crystal, system, method, remark, result
free-standing (110) slab of tetragonal (P42/nmc) Hf0.5Zr0.5O2 with 6 cation layers, "indices in the a, b, c = 3.6, 3.6, 5.2 Å setting, Hf/Zr alternating plane by plane, after adsorption of 1 NH3 per side per 26 Å² cell", r²SCAN+rVV10, not checked against measurements; it may have no barrier to the lower form; only metastable, "surface energy (mean of both faces, relative to the crystal and free NH3 at 0 K) 1.36 J/m2; energy relative to the bulk monoclinic (P21/c) phase and free NH3 at 0 K 465.7 meV per cation; energy change from the bare film (per NH3 taken up, negative if favorable) -1.364 eV; energy above the lowest structure found for this film 103 meV per cation"
free-standing (001) slab of tetragonal (P42/nmc) HfO2 with 6 cation layers, "indices w.r.t. 3.6×3.6×5.2 Å cell, 1×2 in-plane repeat, clean", one-shot HSE06 on r²SCAN+rVV10 orbitals and geometries, not checked against measurements; it may have no barrier to the lower form; only metastable, surface energy (mean of both faces) 1.34 J/m2; energy relative to the bulk monoclinic (P21/c) phase 509.1 meV per cation
free-standing (100) slab of tetragonal (P42/nmc) ZrO2 with 8 cation layers, "Miller indices referred to a 3.6 × 3.6 × 5.2 Å cell, NH substituted for O, 3 per 37 Å² surface cell on each side", one-shot HSE06 on r²SCAN+rVV10 orbitals and geometries, not checked against measurements; it may have no barrier to the lower form; only metastable, "surface energy (mean of both faces, relative to the crystal and free NH3 and H2O at 0 K) 2.60 J/m2; energy relative to the bulk monoclinic (P21/c) phase and free NH3 and H2O at 0 K 855.8 meV per cation"